the intermediate structure of antiparallel bilayer SnS$_{2}$ halfway between its AbC-AcB and AbC-BaC states (under -2% biaxial strain, stacking listed bottom to top, anions in uppercase) was studied in HSE06-D3(BJ) on r2SCAN+rVV10 geometries (remark: not checked against measurements; sensitive to the layer spacing, which this method didn't relax), where its ΔE vs. AbC AcB stacking equals 21.47 meV per unit cell.